We ran an independent-particle absorption spectrum (r2SCAN, shifted to G0W0's gap) on rhombohedral MoNaO$_{6}$Ta (R3) and found that its 285 nm birefringence is 0.270, its real part of the complex refractive index at 285 nm is 3.04 and its calculated blueshift of the optical absorption onset from the electronic band gap is 0.11 eV. We ran an independent-particle absorption spectrum (r2SCAN, shifted to G0W0's gap) on Ba3(BO3)P (P63/mmc) and found that its 285 nm birefringence is 0.347, its real part of the complex refractive index at 285 nm is 2.41 and its calculated blueshift of the optical absorption onset from the electronic band gap is 0.27 eV.